{"formula": "PtAl", "sg": "P2₁3, #198", "case": "free-standing 0.84 nm thick (111) film, 12 atomic layers, unlike faces with the top one Pt-terminated and cut 0.87 Å above the next Al layer, 300 K, current along [1-21]", "xc": "PBEsol + non-self-consistent spin-orbit coupling on rescaled r²SCAN geometries", "remark": "not checked against measurements", "ballistic Landauer conductance per unit width at μ − E_F = -0.2 eV [G₀/nm]": 3.49, "ballistic Landauer conductance per unit width at μ − E_F = -0.1 eV [G₀/nm]": 3.12, "ballistic Landauer conductance per unit width at μ − E_F = +0.1 eV [G₀/nm]": 2.22, "ballistic Landauer conductance per unit width at μ − E_F = +0.2 eV [G₀/nm]": 2.27}
{"formula": "B(OEt)3 adsorbed on bare Cu(111)", "case": "coverage 0.67 per nm², intact", "xc": "r²SCAN+rVV10", "adsorbate charge state from Bader charge analysis (net charge, electron gain negative) [e]": -0.10, "change in surface work function due to the adsorbate [eV]": -0.71}
{"formula": "CoSi₂", "sg": "Fm3̄m, #225", "case": "fluorite-type structure", "xc": "r²SCAN", "Bader charge of Si (on the site beside 4 Co and 6 Si) [e]": 0.62, "Bader charge of Co (on the site beside 8 Si) [e]": -1.23}
{"formula": "[Y(H₂O)₈]^3+ + NO₃^- <=> [Y(NO₃)(H₂O)₇]^2+ + H₂O (aqueous)", "case": "ligand, in any protonation state: nitrate", "xc": "DLPNO-CCSD(T)/CBS//B3LYP-D4 plus ωB97M-V/SMD solvation with no outer waters", "remark": "the same calculation in ωB97M-V/SMD missed its lab check; the method's mean absolute error on like measurements is 9.5 log units", "log10 K_assoc at T = 25 °C": 3.1}
{"formula": "gas-phase dissociation WOF4(OMe2) → WOF4 + Me2O", "xc": "B2GP-PLYP-D3(BJ)//ωB97X-D3(BJ)", "remark": "not checked against measurements", "BDE(0 K) [eV]": 0.98}
{"formula": "unsupported (101) nanosheet comprising 8 cationic layers of orthorhombic Pca21-HfO₂", "case": "polar axis c, with 2 × (F⁻ added on the positive face and O replaced by F on the negative face) per 36 Å² cell", "xc": "r²SCAN+rVV10", "remark": "not checked against measurements; it may have no barrier to the lower form; only metastable", "avg. O bond length (O CN = 3, negative polar face) [Å]": 2.11, "mean Bader charge q_B of oxygen with 3 cation neighbours at the negatively polarised face [e]": -1.31}
{"formula": "the gas-phase dissociative electron attachment e⁻ + VOBr3 → VBr3⁻ + O", "xc": "B2GP-PLYP-D3(BJ)//ωB97X-D3(BJ)", "remark": "not checked against measurements", "0 K thermochemical threshold energy [eV]": 3.62}
{"formula": "vacant O site near the interface of the Hf₀.₅Zr₀.₅O₂/SiO₂ stack on the (001) face of Si", "case": "2.3 Å into the amorphous SiO2 from interface 3, the second interface of SiO2 with Hf0.5Zr0.5O2, at a site bonded to 2 Si", "xc": "HISS", "remark": "one site in one model; one charge is only metastable; not converged with the cell's size; the same calculation in HSE06 missed its lab check", "+1/0 CTL with respect to the VBM of Si [eV]": -0.79}
{"formula": "gaseous BrF", "case": "name: bromine monofluoride", "xc": "ωB97M-V//ωB97X-D3(BJ)", "energy change on structural relaxation of the cation after vertical ionization [eV]": -0.11, "E(anion, optimized) − E(anion, neutral geometry) [eV]": -1.42}
{"formula": "non-crystalline In₂O₃", "case": "In atom (bonded to 5 O; to 6 O without the defect; 2.14 Å from the defect) at an O vacancy (charge 0; the missing O was bonded to 4 In; nearest metals In at 1.6 Å, In at 2.1 Å, In at 2.1 Å and In at 2.7 Å)", "xc": "LAK on r²SCAN geometries", "remark": "such values missed their lab check, which had only other elements; a learned potential made the glass; it may ionize in a larger cell", "¹¹⁵In quadrupole coupling C_Q (eQV_zz/h) [MHz]": 162}
{"formula": "gas-phase reaction Zr(OtBu)4 + H2S → Zr(OtBu)3(SH) + tBuOH", "xc": "ωB97M(2)//PBE0-D3(BJ)", "remark": "not checked against measurements", "molar enthalpy of reaction, Δ_rH_m, at 298 K [kJ/mol]": 38.8}
{"formula": "amorphous HfO2 on amorphous In3GaZn2O8", "case": "model's 5 Ga atoms bonded to five O in the amorphous In3GaZn2O8 in a stack", "xc": "PBEsol on HSE06 geometries", "remark": "atoms' shifts narrowly missed their lab check; one small model of the interface", "average initial-state Ga 2p core-level shift relative to the mean binding energy inside the amorphous In₃GaZn₂O₈ [eV]": 0.01, "lowest initial-state Ga 2p BE shift with respect to the average line position inside the a-In₃GaZn₂O₈ [eV]": -0.12, "highest initial-state Ga 2p CLS from the average line in the interior of the amorphous In₃GaZn₂O₈ [eV]": 0.15}